Simulation summary

ε-nickel nitride, Sn_Ni, on 1 of 18 sublattice sites by DFT-r2SCAN -> N(E) within ~0.4 eV of E_F 0.530 states/eV per atom